{"formula": "C3HClO3", "sg": "P21/c", "xc": "r2SCAN+D3(BJ)", "formation energy per atom [eV/atom]": -0.62}
{"formula": "Pb1 Sb1 Sc2", "sg": "Cmcm", "xc": "OFR2", "formation energy per atom [eV/atom]": -0.75}
{"formula": "Hf2 Pt1 Si4 Ta1", "sg": "Pmm2", "xc": "r2SCAN-L", "remark": "doubtful: it includes the strain energy of another functional's geometry", "formation energy per atom [eV/atom]": -0.28}
{"formula": "Au4 Ga1 Mn1", "sg": "Cmmm", "xc": "PBEsol", "formation energy per atom [eV/atom]": -0.10}
{"formula": "Co5 Si3 U1", "sg": "P4/mmm", "xc": "PBEsol", "formation energy per atom [eV/atom]": -0.47}
{"formula": "Mg2CdGeSe4", "sg": "Cm", "xc": "rev-vdW-DF2", "formation energy per atom [eV/atom]": -0.82}
{"formula": "In2B2Sb3As", "sg": "P3m1", "xc": "SCAN", "remark": "doubtful: it includes the strain energy of another functional's geometry", "formation energy per atom [eV/atom]": 0.30}
{"formula": "cubic perovskite AgZnF3", "xc": "RPA@r2SCAN", "formation energy per atom [eV/atom]": -1.94}
{"formula": "Pd5 Ti2 Zr1", "sg": "Imm2", "xc": "PBEsol", "formation energy per atom [eV/atom]": -0.66}
{"formula": "Al3 Cu2 Sc1", "sg": "P6/mmm", "xc": "PBEsol", "formation energy per atom [eV/atom]": -0.34}
{"formula": "Al2 Co1 Nb1 W2", "sg": "Pmma", "xc": "SevenNet-0 (machine-learned potential)", "remark": "doubtful: it relaxed to a cell whose proportions differ from the given one's by over 8%", "formation energy per atom [eV/atom]": -0.21}
{"formula": "Mo1 Ti5", "sg": "P6/mmm", "xc": "LDA", "remark": "doubtful: it includes the strain energy of another functional's geometry", "formation energy per atom [eV/atom]": 0.05}
{"formula": "Al1 Sr3", "sg": "P4/mmm", "xc": "LDA", "formation energy per atom [eV/atom]": -0.11}
{"formula": "Co1 Ge2 Ir1 Si2", "sg": "R-3m", "xc": "MACE-MPA-0 (machine-learned potential)", "formation energy per atom [eV/atom]": -0.29}
{"formula": "AlGa3P4", "sg": "P3m1", "xc": "r²SCAN", "formation energy per atom [eV/atom]": -0.57}
{"formula": "Ca2 Cd1 In6", "sg": "P-3m1", "xc": "HSE06", "formation energy per atom [eV/atom]": -0.30}
{"formula": "Zn3SbI3", "sg": "Pm", "xc": "LAK", "remark": "doubtful: it includes the strain energy of another functional's geometry", "formation energy per atom [eV/atom]": -0.65}
{"formula": "Al1 Cl4 Tl1 Zn2", "sg": "Cm", "xc": "r²SCAN", "formation energy per atom [eV/atom]": -0.97}
{"formula": "Hf6 Pt1 Sn1", "sg": "P3", "xc": "MS2", "remark": "doubtful: it includes the strain energy of another functional's geometry", "formation energy per atom [eV/atom]": -0.45}
{"formula": "Fe3 Sn1 U2", "sg": "P63/mmc", "xc": "r²SCAN", "remark": "doubtful: it includes the strain energy of another functional's geometry", "formation energy per atom [eV/atom]": 0.05}
{"formula": "Au2 Co1 Pd3 Sn8", "sg": "Pm", "xc": "HSE06", "formation energy per atom [eV/atom]": -0.30}
{"formula": "Cl7 F1 Ge2 Pb1", "sg": "Cm", "xc": "r2SCAN+rVV10", "formation energy per atom [eV/atom]": -1.24}
{"formula": "MgTiIrAl", "sg": "F-43m", "xc": "r²SCAN", "formation energy per atom [eV/atom]": -0.75}
{"formula": "Ge1 Pd2 S6", "sg": "C2/m", "xc": "rev-vdW-DF2", "formation energy per atom [eV/atom]": -0.35}